Calculated properties

Crystal & Symmetry & Theory & Result \\
\hline
tetragonal SrZn$_{3}$In & I4mm & r²SCAN & plasma energy 5.91 eV; root-mean-square Fermi velocity 8.30 ×10⁵ m/s; ρ$_{0λ}$ product 12.2 ×10⁻¹⁶ Ω m²; min. plasma freq. 5.80 eV; Drude plasma energy (maximum over directions) 5.97 eV; product of bulk resistivity and mean free path (ρ$_{0λ}$) along the optimal axis 11.4 ×10⁻¹⁶ Ω m² \\
tetragonal TiZnAl$_{6}$ & P4/mmm & r²SCAN & unscreened free-electron (Drude) plasma energy 4.72 eV; smallest principal value of unscreened ħω_p 4.53 eV; lowest-energy plasmon 16.14 eV; LSPR quality factor −ε′/ε″ (λ = 633 nm) 0.26; absorptance averaged over the solar spectrum in the opaque limit 29 %; luminous transmittance T$_{lum}$ for a 10 nm thin film 9 % \\
NiCrSbO6 & P42nm & r²SCAN+U & DOS effective mass m$_{d}$* of the conduction band 6.5 m_e; CB effective density of states at 300 K 4.1e+20 cm^-3; energy of the next same-spin conduction band above the lowest conduction band 0.12 eV; hole effective mass m$_{h}$* 2.5 m_e; effective hole mass for density of states calculations 11 m_e; hole effective density of states (Nv) at 300 K 9.7e+20 cm^-3 \\
tetragonal Ca$_{3}$MgAg$_{4}$ & P4/mmm & r²SCAN & bulk modulus K 45 GPa \\
Al2HgCsCl8 & No. 148 & r²SCAN+rVV10 & CBM effective mass 3.50 m_e \\
orthorhombic AgCu$_{3}$S$_{2}$ & Ibam & r²SCAN & Ag-site V$_{zz}$ 5.01 ×10²¹ V/m²; asymmetry parameter of the electric field gradient at Ag 0.21; S-site V$_{zz}$ -2.57 ×10²¹ V/m²; asymmetry parameter of the electric field gradient at S 0.93; abs(C$_{Q}$) for S 4.31 MHz; highest-frequency S NQR line 2.45 MHz \\
hexagonal CeMgPd & P$\bar{6}$2m & r²SCAN & first-neighbor distance r(Mg–Pd) 2.73 Å; first-neighbor distance r(Ce–Pd) 3.08 Å \\
orthorhombic Ho$_{2}$Ni$_{2}$In & Cmmm & r²SCAN & width of the energy range where the principal components of Re ε differ in sign 0.00 eV; absorptive part ε$_{2}$ of the interband dielectric function averaged from 800 to 2500 nm 35 \\
tetragonal CuSnOS & P4/nmm & r²SCAN+rVV10 & mean Bader basin volume V$_{Bader}$ of Cu 14.1 Å3; mean Bader basin volume V$_{Bader}$ of Sn 28.1 Å3; mean Bader basin volume V$_{Bader}$ of O 11.8 Å3; mean Bader basin volume V$_{Bader}$ of S 25.0 Å3 \\
monoclinic NaMnZr$_{2}$F$_{11}$ & C2/m & r²SCAN+U & Na-site V$_{zz}$ 1.70 ×10²¹ V/m²; asymmetry parameter of the electric field gradient at Na 0.29; abs(C$_{Q}$) for Na 4.27 MHz; highest-frequency Na NQR line 2.16 MHz; Mn-site V$_{zz}$ 0.86 ×10²¹ V/m²; asymmetry parameter of the electric field gradient at Mn 0.85 \\
tetragonal Ca$_{3}$Ag$_{2}$Au & P4/mmm & r²SCAN & modulus of rigidity (G) 17.0 GPa; Young's modulus 45.3 GPa; ν 0.33; mass density 6.02 g/cm³; bulk modulus −V(∂P/∂V) 44.7 GPa; elastic anisotropy index Aᵁ 0.13 \\
Ti2AlSi3 & Amm2 & r²SCAN & real permittivity ε′ at 633 nm 9.0; imaginary permittivity ε″ at 633 nm 22 \\
cubic LiAlCr$_{4}$S$_{8}$ & F$\bar{4}$3m & r²SCAN & mean Bader basin volume V$_{Bader}$ of Li 3.5 Å3; mean Bader basin volume V$_{Bader}$ of Al 5.6 Å3; mean Bader basin volume V$_{Bader}$ of Cr 9.7 Å3; mean Bader basin volume V$_{Bader}$ of S 25.4 Å3 \\
orthorhombic KNa$_{2}$AgCl$_{4}$ & Cmcm & r²SCAN+rVV10 & average partial charge on potassium by Bader partitioning 0.86 e; average partial charge on sodium by Bader partitioning 0.89 e; average partial charge on silver by Bader partitioning 0.51 e; average partial charge on chlorine by Bader partitioning -0.79 e \\
orthorhombic vanadium(IV) fluoride & Pnnm & r²SCAN+U+rVV10 & mean Bader basin volume V$_{Bader}$ of V 6.7 Å3; mean Bader basin volume V$_{Bader}$ of F 14.3 Å3 \\
hexagonal calcium selenate & P6$_{4}$22 & r²SCAN with spin–orbit coupling & SOC-induced valence-band spin splitting 0.00 meV; conduction-electron spin splitting 0.00 meV \\
orthorhombic Rb$_{8}$Sb$_{2}$Se & Immm & HSE06 & computed E$_{g}$ 0.94 eV \\
monoclinic Cs$_{2}$IrO$_{2}$F$_{4}$ & C2/m & HSE06 & computed E$_{g}$ 1.81 eV \\
tetragonal Ba$_{2}$ZnIn$_{3}$Sn$_{4}$ & P$\bar{4}$m2 & r²SCAN & Fermi-level density of states g(E$_{F}$) in the presence of SOC 0.27 per eV per atom \\
hexagonal Ba$_{3}$SrGa$_{3}$ & P6$_{3}$/mmc & r²SCAN & computed E$_{g}$ 0.00 eV \\
orthorhombic Y$_{3}$Mg$_{4}$Au$_{4}$ & Immm & r²SCAN & first-neighbor distance r(Mg–Au) 2.71 Å; first-neighbor distance r(Y–Au) 3.01 Å \\
monoclinic Tl$_{2}$Mo$_{7}$O$_{22}$ & C2/c & HSE06 & computed E$_{g}$ 3.73 eV \\
tetragonal Y$_{2}$Sc$_{2}$Ge$_{2}$O & I4/mmm & r²SCAN & imaginary part of the dielectric constant due to interband transitions at 3 eV 9.3; imaginary part of the dielectric constant due to interband transitions at 5 eV 7.6 \\
hexagonal RaThN$_{2}$ & P6$_{3}$/mmc & r²SCAN & formation energy -1.28 eV atom⁻¹ \\
rhombohedral Sr$_{2}$Mg$_{16}$Ag & R3m & r²SCAN & average partial charge on strontium by Bader partitioning 1.29 e; average partial charge on silver by Bader partitioning -1.91 e \\
tetragonal Rb$_{2}$Pd$_{4}$U$_{6}$S$_{17}$ & P4/mnc & r²SCAN shifted to the HSE06 gap & long-wavelength refractive index 2.76; high-frequency relative permittivity 7.64; index of refraction at 589 nm 3.55; optical birefringence (λ → ∞) 0.089; birefringence Δn at 589 nm 0.389; photon energy hν at the 1 per micron onset of direct absorption 1.80 eV \\
tetragonal Hf$_{2}$TiPd & P4/mmm & r²SCAN & imaginary part of the dielectric constant due to interband transitions at 0.5 eV 77; imaginary part of the dielectric constant due to interband transitions at 0.75 eV 49; imaginary part of the dielectric constant due to interband transitions at 1 eV 33; imaginary part of the dielectric constant due to interband transitions at 1.25 eV 35; imaginary part of the dielectric constant due to interband transitions at 1.5 eV 31; imaginary part of the dielectric constant due to interband transitions at 2 eV 19 \\
C44H24N4 & P-1 & r²SCAN with spin–orbit coupling & SOC-induced valence-band spin splitting 0.00 meV; linear-in-k valence-band spin-splitting parameter 0.00 eV Å; conduction-electron spin splitting 0.00 meV; conduction-band spin-splitting coefficient α 0.00 eV Å \\
monoclinic K$_{3}$Bi$_{2}$(PO$_{4}$)$_{3}$ & C2/c & r²SCAN shifted to the HSE06 gap with spin–orbit coupling & photon energy hν at the 1 per micron onset of direct absorption 4.55 eV; computed absorption onset relative to the band gap 0.01 eV; photon energy hν at the 10 per micron onset of direct absorption 4.79 eV; 589 nm absorption coefficient due to k-conserving transitions 0.00 per μm; ideal solar cell efficiency for a 0.5 μm thick absorber with direct absorption only 0.0 % \\
Ta2V3Cu & P63/mmc & r²SCAN & real permittivity ε′ at 633 nm -0.08; imaginary permittivity ε″ at 633 nm 23 \\
hexagonal LaAgIn & P$\bar{6}$m2 & r²SCAN & lanthanum 5d density of states at the Fermi energy per eV per lanthanum atom 0.93; lanthanum 4f density of states at the Fermi energy per eV per lanthanum atom 0.084; silver 4d density of states at the Fermi energy per eV per silver atom 0.056; indium 5s density of states at the Fermi energy per eV per indium atom 0.019; indium 5p density of states at the Fermi energy per eV per indium atom 0.52 \\
triclinic V$_{2}$(PO$_{4}$)$_{3}$ & P$\bar{1}$ & r²SCAN+U & 3d orbital population per V atom (occupied states) 2.8; occupied V 3d band center relative to the valence band maximum -4.61 eV; 3p orbital population per P atom (occupied states) 1.0; occupied P 3p band center relative to the valence band maximum -6.19 eV; 2p orbital population per O atom (occupied states) 4.9; occupied O 2p band center relative to the valence band maximum -3.98 eV \\